{"compound": "Ru2Si", "space_group": "#12", "method": "r2SCAN", "volume [Å^3/atom]": 12.9}
{"compound": "ZrPd7Sb2", "space_group": "#139", "method": "r2SCAN", "average Bader charge of Zr [e]": 1.82, "average Bader charge of Pd [e]": -0.41, "average Bader charge of Sb [e]": 0.52}
{"compound": "TaVPt6", "space_group": "#123", "method": "r2SCAN", "slope of ln(magnetic moment) vs. ln(volume)": 0.53, "bulk modulus −V(∂P/∂V) [GPa]": 259}
{"compound": "Ti3Ru2Ag", "space_group": "#123", "method": "r2SCAN", "mean imaginary part of the interband dielectric function from 800 to 2500 nm": 31}
{"compound": "ScTiGa2", "space_group": "P4/mmm", "method": "r2SCAN", "mean imaginary part of the interband dielectric function from 800 to 2500 nm": 24}
{"compound": "CsCaPuBr6", "space_group": "P-31c", "method": "r²SCAN+U", "energy above the hull (EAH) [meV per atom]": 19, "ρ [g/cm^3]": 3.80}
{"compound": "Pu3Pb", "space_group": "#221", "method": "r2SCAN", "Pb 6p electron count per atom (filled states)": 2.4, "occupied Pb 6p band center relative to the Fermi level [eV]": -2.17}
{"compound": "Sc2Rh3In", "space_group": "#164", "method": "r2SCAN", "average volume of scandium atoms by Bader partitioning [Å3]": 9.9, "average volume of rhodium atoms by Bader partitioning [Å3]": 20.8, "average volume of indium atoms by Bader partitioning [Å3]": 16.1}
{"compound": "Ta2Ni7", "space_group": "#12", "method": "r2SCAN", "average Bader charge of Ta [e]": 1.38, "average Bader charge of Ni [e]": -0.40}
{"compound": "SnBiP", "space_group": "#12", "method": "r²SCAN+rVV10", "nearest-neighbour P–P distance [angstrom]": 2.17, "closest Sn–P contact distance [angstrom]": 2.73, "nearest-neighbour Bi–Bi distance [angstrom]": 3.22}
{"compound": "Zr4Ru2Rh", "space_group": "#166", "method": "r2SCAN", "modulus of elasticity in shear [GPa]": 51.3, "Young's modulus [GPa]": 139, "Poisson ratio": 0.35, "ρ [g/cm^3]": 8.24, "bulk modulus −V(∂P/∂V) [GPa]": 154, "A^U": 1.4}
{"compound": "Ho3NTe3", "space_group": "#14", "method": "HSE06", "remark": "4f levels left out", "theoretical smallest direct gap [eV]": 1.78, "theoretical band gap with SOC [eV]": 1.55, "theoretical min. direct gap (incl. SOC) [eV]": 1.60}
{"compound": "LaNiRhIn2", "space_group": "#129", "method": "r2SCAN", "La 5d electron count per atom (filled states)": 2.0, "occupied La 5d band center relative to the Fermi level [eV]": -2.42, "La 4f electron count per atom (filled states)": 0.2, "occupied La 4f band center relative to the Fermi level [eV]": -1.61, "Ni 3d electron count per atom (filled states)": 8.9, "occupied Ni 3d band center relative to the Fermi level [eV]": -1.55}
{"compound": "CsRbSiOSeS", "space_group": "C2/m", "method": "r²SCAN+rVV10", "abs(C_Q) for S [MHz]": 18.2, "highest NQR transition frequency for S [MHz]": 9.14}
{"compound": "Mg3Zn", "space_group": "Cmcm", "method": "r2SCAN", "L* value": 95, "CIELAB a* (+ red, − green)": 0.00, "b* coordinate in CIELAB colour space": -1, "C*_ab": 1}
{"compound": "SrLa7Cu4Sn4O24", "space_group": "#6", "system": "119Sn Mössbauer spectrum", "method": "r2SCAN", "average isomer shift relative to CaSnO3 or SnO2 [mm/s]": 0.14}